* amorphous In-Ga-Zn oxide (In:Ga:Zn = 1:2:1), In atom (neighbours O at 2.00, 2.07, 2.16, 2.18 and 2.46 Å; nearest metal Ga at 3.09 Å; 5.09 Å from the defect) at an O vacancy holding one H (charge 0; as H on metal; the missing O was bonded to 2 In and 1 Ga; nearest metals Ga at 2.0 Å, In at 2.1 Å, In at 2.2 Å, In at 3.2 Å and Zn at 3.3 Å): LAK on r2SCAN geometries (remark: not checked against measurements; a learned potential made the glass; it may ionize in a larger cell; the isotropic part lacks core polarization; this form is never the stable one in HSE06) isotropic ¹¹⁵In hyperfine coupling 101 MHz, principal ¹¹⁵In hyperfine value (smallest in size) 98.0 MHz, principal ¹¹⁵In hyperfine value (middle in size) 99.0 MHz, principal ¹¹⁵In hyperfine value (largest in size) 105 MHz
* SiC (F-43m, No. 216), [100] compression with full transverse and shear relaxation: DFT-r2SCAN stiffness of the softest long-wavelength acoustic wave (at 28% compressive strain) 38.9 GPa
* bare Mo(110), band of the C-H stretch of CH3 bonded to N (the lower in wavenumber of 2 such; 2 modes per cell) at the reacting site before the step NMe2* → NMe* + CH3* (earlier: NMe2 is adsorbed alone), 1.1 nm² cell: r2SCAN+rVV10 mean length of the stretching bonds 1.105 Å, Cartesian force constant between the bond's two atoms (along the bond) 25.7 eV/Å²
* isolated Mo atom on Co(0001) precovered with 1/4 monolayer of S: transition-state theory on RPBE (remark: not checked against measurements; the added element's arrangement is assumed; the prefactor is assumed, and may be tenfold off) rate per path of hopping in the easiest direction (25 °C) 3.3 s⁻¹, rate per path of hopping in the easiest direction (100 °C) 1200 s⁻¹
* Zn-substituted AlP (F-43m, 3.12% Zn occupancy on the Al site, 7.6×10²⁰ cm⁻³), without spin-orbit coupling, periodic arrangement of neutral dopant atoms, undoped bulk r2SCAN cell dimensions: TASK on r2SCAN geometries (remark: not checked against measurements) Fermi level below the valence band edge (undoped host with as many holes in jellium) 0.132 eV
* rutile SnO2 (P42/mnm, No. 136), Bi-on-Sn substitution (BiSn), charge 0, spin 1/2, about D2h symmetry, nucleus: Sn with 6 O at 2.04 to 2.08 Å, 3.78 Å from the atom with the most spin, mean of 4 alike: r2SCAN on HSE06 geometries (remark: the isotropic part lacks core polarization) isotropic ¹¹⁹Sn hyperfine coupling a -227 MHz, axial ¹¹⁹Sn hyperfine coupling b (A∥ = a + 2b) -2.88 MHz
* zinc-blende GaAs, O–Si defect pair (OAs–SiGa), charge 0, Cs symmetry, local vibrational mode: the 2nd highest of 4, an asymmetric As-Si-As stretch: RPBE at r2SCAN's lattice harmonic wavenumber (64-site cell, one k-point) 413 cm-1
* wurtzite GaN (P63mc, No. 186), Fe–Sn defect pair (FeGa–SnGa), charge 0, spin 2, about Cs symmetry, nucleus: Ga with 4 N at 1.92 to 1.96 Å, 3.08 Å from the atom with the most spin, mean of 2 alike: PBEsol on HSE06 geometries (remark: the isotropic part lacks core polarization) isotropic ⁶⁹Ga hyperfine coupling a 9.02 MHz, axial ⁶⁹Ga hyperfine coupling b (A∥ = a + 2b) 0.85 MHz